{"formula": "CuB2O4 (copper metaborate)", "sg": "I4_1/amd", "xc": "r²SCAN+U", "calculated least direct gap [eV]": 2.47, "experimental value": "CuB2O4 (I-42d): optical gap = 3.8 eV (onset of charge-transfer absorption; weaker crystal-field absorption at 1.35-2.5 eV)"}
{"formula": "IIn3Te4", "sg": "C2", "xc": "HSE06 hybrid DFT", "calculated least direct gap [eV]": 1.64}